w-AlN, pair made of calcium replacing aluminum and titanium replacing aluminum, charge state 0 by r²SCAN (remark: such values missed their lab check, which had only other elements) => defect-induced change in the 2p binding energy of one aluminum atom 2.8 Å from the center of the defect (initial-state model, relative to the perfect crystal) -0.14 eV, defect-induced change in the 2p binding energy of one aluminum atom 3.8 Å from the center of the defect (initial-state model, relative to the perfect crystal) 0.35 eV, initial-state Al 2p core-level shift (CLS) in binding energy vs. pristine bulk, mean over 2 atoms 4.1 Å from the defect centre 0.19 eV, initial-state Al 2p core-level shift (CLS) in binding energy vs. pristine bulk, mean over 2 atoms 4.4 Å from the defect centre 0.21 eV